2×1-reconstructed (100) face of silicon with one hydrogen atom chemisorbed on every dimer atom, band of the C-C stretch of CH bonded to two C and Hf (mixed with the bend of CH bonded to two C and Hf; C-C stretch of CH3 bonded to C; the 3rd highest in wavenumber of 3 such; one mode per cell) at the reacting site after the step Si-H* + Hf(MeCp)2Me(OMe) → Si-Hf(MeCp)2(OMe)* + CH4, cell area 1.2 nm²; rev-vdW-DF2 (remark: not checked against measurements; the product may have lower forms); infrared intensity (per cell, field normal to the surface) 0.0 km/mol
(101) surface of α-cristobalite SiO2 with 4.9 Q³ silanols/nm², band of the antisymmetric deformation of CH3 bonded to C (4 modes per cell) at the reacting site after the step O-H* + Ru(EtCp)(dmpd) → O-Ru(dmpd)* + EtCpH (dmpd = 2,4-dimethylpentadienyl), cell area 1.6 nm²; r²SCAN+rVV10 (remark: not checked against measurements; the product may have lower forms); infrared intensity (per cell, field normal to the surface) 10 km/mol
β-Si3N4(0001) with 6.0 NH2/nm² and 6.0 NH/nm², band of the rock of NH2 bonded to Si (mixed with the Si-N stretch of NH bonded to Hf and Si; the lower in wavenumber of 2 such; one mode per cell) at the reacting site after the step N-H* + HfCp(NMe2)3 → N-Hf(C5H5)(NMe2)2* + HNMe2, cell area 1.5 nm²; r²SCAN+rVV10 (remark: not checked against measurements; the product may have lower forms); infrared intensity (per cell, field normal to the surface) 89 km/mol
hydroxylated (-111) surface of monoclinic HfO2 with 2.3 terminal OH/nm² and 2.3 bridging OH/nm², band of the C-C stretch of CH2 bonded to C and Si (mixed with the C-C stretch of CH3 bonded to C; rock of CH3 bonded to C; the lower in wavenumber of 2 such; one mode per cell) at the reacting site after the step O-H* + Si(nPr)Cl3 → O-Si(nPr)Cl2* + HCl, cell area 1.3 nm²; GGA-PBEsol (remark: not checked against measurements; the product may have lower forms; rough, from few k-points); infrared intensity (per cell, summed over both in-plane directions) 24 km/mol
Ge(001)-(2×1):Cl surface (termination intact outside the sites involved), band of the umbrella of SiH3 bonded to Ge (one mode per cell) at the reacting site after the step SiH4(g) → SiH3* + H* (at the two atoms of one dimer (bare Ge and bare Ge)), cell area 2.6 nm²; GGA-PBEsol (remark: not checked against measurements; the product may have lower forms; rough, from few k-points); infrared intensity (per cell, summed over both in-plane directions) 160 km/mol
Ru(0001) + 1/4 ML O (hcp hollows, 2×2), band of the bend of CH bonded to two C and Pt (mixed with the rock of CH3 bonded to Pt; the 5th highest in wavenumber of 5 such; 3 modes per cell) at the reacting site after the step Pt(MeCp)Me3 → C9H15Pt* + H* (Pt(MeCp)Me3 dissociates at a C-H bond of the ring's methyl), cell area 1.0 nm²; rev-vdW-DF2 (remark: not checked against measurements; the product may have lower forms); infrared intensity (per cell, field normal to the surface) 13 km/mol
amorphous InGaZnO4 with a surface OH density of 6.9 nm⁻², band of the Ga-O stretch of OH bonded to Ga (the lower in wavenumber of 2 such; one mode per cell) at the reacting site before the step O-H* + O-AlMe2* → (O)2AlMe* + CH4 (earlier: AlMe3 monomer binds at O-H and loses Me as CH4), cell area 1.2 nm²; rev-vdW-DF2 (remark: not checked against measurements; one small patch, and a learned potential made the glass); infrared intensity (per cell, field normal to the surface) 6.3 km/mol
clean Ir(111) surface, band of the symmetric N-H stretch of NH2 bonded to two Ir (2 modes per cell) at the reacting site after the step N2H4 → NH2* + NH2* (N2H4 dissociates at its N-N bond), cell area 1.0 nm²; GGA-PBEsol (remark: not checked against measurements; the product may have lower forms); infrared intensity (per cell, field normal to the surface) 0.6 km/mol
hydroxylated α-Al2O3(0001) surface with 15.3 bridging OH groups per nm², band of the skeletal bend at CH bonded to two C and Ru (mixed with the antisymmetric Ru-C stretch of CH bonded to two C and Ru; 2 modes per cell) at the reacting site after the step O-H* + RuCp2 → O-Ru(C5H5)* + CpH, cell area 1.4 nm²; GGA-PBEsol (remark: not checked against measurements; the product may have lower forms); infrared intensity (per cell, field normal to the surface) 6.8 km/mol
clean Rh(111) surface, band of the umbrella of CH3 bonded to Al (one mode per cell) at the reacting site after the step AlMe3 → AlMe2* + Me*, cell area 1.0 nm²; r²SCAN+rVV10 (remark: not checked against measurements; the product may have lower forms); infrared intensity (per cell, field normal to the surface) 9.2 km/mol
clean 2×1-reconstructed Si0.25Ge0.75(001) surface, band of the Si-H stretch of SiH bonded to two Ge and Si (one mode per cell) at the reacting site after the step SiH3CH3(g) → SiH2CH3* + H* (at the two atoms of one dimer (bare Si and bare Si)), cell area 2.5 nm²; GGA-PBEsol (remark: not checked against measurements; the product may have lower forms); infrared intensity (per cell, field normal to the surface) 11 km/mol
AlN(10-10), with one OH on each top Al and one H on each top N, band of the bend of OH bonded to Al (mixed with the Al-O stretch of OH bonded to Al; 4 modes per cell) at the reacting site before the step O-H* + MoO2Cl2 → O-MoO2Cl* + HCl, 0.9 nm² cell; rev-vdW-DF2 (remark: not checked against measurements); infrared intensity (per cell, field normal to the surface) 74 km/mol